Compound & Space group & lab value & Method & Result \\
\hline
V2O3 & C2/c & ordered moment 1.2 μB (monoclinic, for V, antiferromagnetic phase) & r2SCAN+U & site magnetic moment (max.) 1.46 Bohr magnetons; magnetization 0.00 T \\
Pb3Gd & Pm-3m & - & PBE & net magnetization 0.00 μ_B/atom \\